With RPBE//r2SCAN+rVV10, we obtain for the etch step *RuO2F + *F → RuO2F2(g) (the Ru is an adatom, and takes F from the terrace) on Ru(0001) with 4.0 F per nm² on its terrace (1.01 nm² cell) (remark: not checked against measurements; the path was followed in a higher electronic state) an energy change of the surface reaction up to the adsorbed products, without desorption of 0.39 eV and a desorption energy of the volatile product of 2.93 eV.

With HSE06+D3(BJ), we obtain for an O vacancy with added 2 F near the interface of amorphous HfO2 on monolayer WSe2 (2.0 Å into the amorphous HfO2 from interface 1) (remark: one site in one model) a total spin magnetic moment (q = 0) of 0.00 μ_B.